Calculated properties

a mean-field microkinetic model on r2SCAN+rVV10//rev-vdW-DF2 (worse than guessing on published processes) predicts that thermal ALD of Al3Ta on Al-terminated Al3Ta(110) from TaCp(CO)4, then AlI3, then H2 (doses: 10 Pa for 2 s then 100 Pa for 10 s then 100 Pa for 10 s, with 5 s purges) (remark: this model missed its lab check; the model has no sink for the precursor's carbon, so any that stays limits growth; no growth of Al3Ta, with solid TaC favoured; that may be false, as this functional puts deposition too far uphill) has a net growth per cycle (GPC) of Al at 300 °C of -0.011 atoms/nm² and a net growth per cycle (GPC) of Ta at 300 °C of 0.00 atoms/nm². a mean-field microkinetic model on rev-vdW-DF2 (worse than guessing on published processes) gives the CpNi(allyl)/Al(C₂H₅)₃ thermal ALD process for Ni₂Al₃ on Al-terminated Ni₂Al₃(101̄1) (doses: 10 Pa for 2 s then 100 Pa for 10 s, with 5 s purges) (remark: this model missed its lab check; growth from the precursor alone may be false; the model has no sink for the precursor's carbon, so any that stays limits growth; no growth of Ni2Al3, with solid C favoured; that may be false, as this functional puts deposition too far uphill) a net growth per cycle (GPC) of Al at 100 °C of 0.00 atoms/nm², a net growth per cycle (GPC) of Ni at 100 °C of 0.00 atoms/nm², a net growth per cycle (GPC) of Al at 200 °C of 0.00 atoms/nm² and a net growth per cycle (GPC) of Ni at 200 °C of 0.00 atoms/nm². a mean-field microkinetic model on rev-vdW-DF2 (worse than guessing on published processes) predicts that thermal ALD of CoAl on Al/Co-terminated CoAl(110) from Co(CH2CHCH2)(CO)3, then AlCl3, then H2 (doses: 10 Pa for 2 s then 100 Pa for 10 s then 100 Pa for 10 s, with 5 s purges) (remark: this model missed its lab check; growth from the precursor alone may be false; the model has no sink for the precursor's carbon, so any that stays limits growth; self-limited growth, off the film's composition, with solid Al2O3 favoured; not yet steady) has a net growth per cycle (GPC) of Al at 100 °C of 0.00 atoms/nm². a mean-field microkinetic model on optB88-vdW//rev-vdW-DF2 (worse than guessing on published processes) predicts that thermal ALD of CuAl2 on Al/Cu-terminated θ-CuAl2(101) from [CuCl]3, then Al(N(CH3)2)3, then H2 (doses: 10 Pa for 2 s then 100 Pa for 10 s then 100 Pa for 10 s, with 5 s purges) (remark: this model missed its lab check; growth may be false or begin too cold, as the functionals may put it too far downhill; growth from the precursor alone may be false; saturation is unsure, as dense layers rebuild the surface; unlimited, CVD-like growth from an endless supply of gas, off the film's composition; the amount may depend on the film's assumed reach) has a net growth per cycle (GPC) of Al at 300 °C of 53 atoms/nm² and a net growth per cycle (GPC) of Cu at 300 °C of 52 atoms/nm². a mean-field microkinetic model on optB88-vdW//rev-vdW-DF2 (worse than guessing on published processes) gives thermal NiAl ALD on Al-terminated NiAl(100) with the nickel amidinate Ni(iPr-amd)2 as precursor and AlH(CH₃)₂ as the subsequent co-reactant (doses: 10 Pa for 2 s then 100 Pa for 10 s, with 5 s purges, iPr-amd: N,N'-diisopropylacetamidinate) (remark: this model missed its lab check; the model has no sink for the precursor's carbon, so any that stays limits growth; the cycles deposit an excess of the co-reactant's metal, with solid AlN favoured; the co-reactant alone keeps depositing its own metal; not yet steady) a net growth per cycle (GPC) of Al at 100 °C of 45 atoms/nm² and a net growth per cycle (GPC) of Ni at 100 °C of 0.00 atoms/nm².